- amorphous InGaZnO4, In atom (with a share of the trapped electrons; neighbours O at 2.19, 2.30, 2.37 and 2.56 Å; nearest metal Zn at 2.87 Å; 2.26 Å from the defect) at an O vacancy holding one H (charge -1; as H on metal; the missing O was bonded to 2 In and 2 Zn; nearest metals Zn at 1.6 Å, Zn at 2.2 Å, In at 2.3 Å, In at 2.6 Å and Zn at 3.1 Å): r2SCAN (remark: a learned potential made the glass; it may ionize in a larger cell; metals trap two of the electrons, and in HSE06 such forms are almost never as stable as charge +1; includes a lasting rearrangement of the glass) change in s-orbital occupation in the atomic sphere relative to the same atom in the defect-free structure 0.31